First-principles data

| Formula | Space group | System | measured | Functional | Remark | Result |
|---|---|---|---|---|---|---|
| MoSSe | #6 | 2D sheet, 2 layers | - | HSE06@PBE | doubtful | ionization potential 5.4 eV |
| Co2AgCu | Cm | (010) surface, 7.7 Å film | - | PBEsol | - | average nearest-neighbor distance 2.383 Å; film thickness t from the outermost nuclear positions 6.774 Å; shortest interatomic distance d_min 2.268 Å |
| L10 FeNi(101) | - | 12.3 Å film | - | MACE-MPA-0 (machine-learned potential) | - | surface energy σ 2.3 J m⁻² |
| zinc-blende CdS | - | - | CdS (hexagonal, P63mc): shear modulus 15 GPa (293 K, polycrystal average from single-crystal data), Young's modulus 42 GPa (293 K, polycrystal average from single-crystal data), Poisson's ratio 0.38 (polycrystal, 293 K) | r2SCAN+D3(BJ) | - | Voigt–Reuss–Hill shear modulus 16.81 GPa; Young's modulus E in the Hill approximation 46.37 GPa; c11 75.99 GPa; c12 58.11 GPa; c44 25.62 GPa; ν (Hill average) 0.379 |
| wurtzite MgTe(11-20) | #186 | 9.1 Å film | - | PBEsol | - | surface energy σ 0.3 J m⁻² |
| TiHfGe₂Si₂(110) | #22 | 10.9 Å film | - | PBE | - | average nearest-neighbor distance 2.604 Å; film thickness t from the outermost nuclear positions 10.44 Å; shortest interatomic distance d_min 2.555 Å |
| MoW₂Ta₂ | #160 | Ag on the Mo site, 1 in 7 | - | revPBE | doubtful: it includes the strain energy of another functional's geometry | substitution energy 2.6 eV |
| MoHfSi(100) | #62 | 6.9 Å film | - | PBEsol | - | density of states N(E) averaged over approximately E_F ± 0.2 eV 0.838 states/eV per atom |
| elpasolite ScKCs₂Cl₆(110) | #225 | 15.7 Å film | - | PBE | - | surface energy σ 0.2 J m⁻² |
| 2H-Ag(0001) | - | 4.8 Å film | Ag (Fm-3m): mean surface energy 1.14 J/m² (crystal-vapor) | PBE | - | surface energy σ 0.7 J m⁻² |
| Ta4NbMoC6 | Cm | - | - | PET-MAD-S 1.6 (machine-learned potential) | - | Θ_D (elastic) 496.7 K |
| AlGaIn₄P₆ | #6 | neutral Al-on-P antisite (next to 1 Ga and 3 In), 24-atom cell, from the pure elements | - | PBE | doubtful | defect formation energy 2.3 eV |
| WMoSi2 | P-3m1 | (10-10) surface, 5.4 Å film | - | r2SCAN+rVV10 | doubtful: it includes the strain energy of another functional's geometry | surface energy σ 2.4 J m⁻² |
| L11 NiCu | R-3m | (11-20) surface, 6.2 Å film | - | RPBE | - | WF 4.0 eV |
| tetragonal SnF₂(001) | - | 8.2 Å film | - | HSE06 | - | theoretical E_g (direct) 5.259 eV |
| Sn₃Fe₆Si₂Ge | #187 | - | - | PBEsol | - | mass density 7.558 g/cm³; average nearest-neighbor distance 2.450 Å; lattice parameter a 5.048 Å; cell parameter along the c axis 8.162 Å; Ge–neighbour distance averaged over the 6 closest atoms 2.525 Å; Si–neighbour distance averaged over the 6 closest atoms 2.463 Å |
| L12 LiAu₃ | - | - | - | PBE | - | average band velocity magnitude at E_F 9.643 10⁵ m/s |
| hexagonal La₂O₃ | - | Cl on the O site (4-fold site), 1 in 18 | - | SevenNet-0+D3(BJ) (machine-learned potential) | - | substitution energy 3.2 eV |
| GeSiO4 | Cmmm | (010) surface, 9.2 Å film | - | PBE+D3 | - | ionization potential 7.5 eV |
| NiCo₂FeB₂ | #8 | Ru on the Fe site, 1 in 6 | - | r2SCAN | - | density of states N(E) averaged over approximately E_F ± 0.4 eV 0.710 states/eV per atom; spin polarization near the Fermi level -56.78 %; net spin magnetic moment per cell 30.04 μ_B; largest on-site spin moment 2.522 μ_B |
| ZrHf₃ | #25 | neutral vacancy on the Hf sublattice (site 3 of 3), 32-atom cell | - | PBEsol | - | mean outward relaxation of the nearest neighbours around the defect -0.024 Å; largest displacement magnitude among host-lattice atoms 0.062 Å |
| NiRuSi₂(100) | #4 | 9.1 Å film | - | MACE-MPA-0 (machine-learned potential) | - | surface energy σ 2.1 J m⁻² |
| CuBS2 | I-42d | Cl substituting for S, 1 in 16 | - | PBE | - | substitution energy 1.4 eV |
| AlGaPSb | #160 | C on the P site, 1 in 7 | - | r2SCAN | doubtful: it includes the strain energy of another functional's geometry | substitution energy 2.6 eV |